First-principles data

| Compound | Case | Method | Remark | E(+1/0) − EV, with EV of In0.5Ga0.5As [eV] | E(+1/-1) − EV, with EV of In0.5Ga0.5As [eV] | E(0/-1) − EV, with EV of In0.5Ga0.5As [eV] |
|---|---|---|---|---|---|---|
| V_O + F near the Al2O3/In0.5Ga0.5As(110) interface | a-Al2O3 region, distance d = 0.3 Å from interface 1, Al2O3 on the top In0.5Ga0.5As(110) face | HISS | one site in one model; one charge is only metastable; the glass itself may hold the carrier; the same calculation in HSE06 missed its lab check | 1.21 | 1.17 | 1.13 |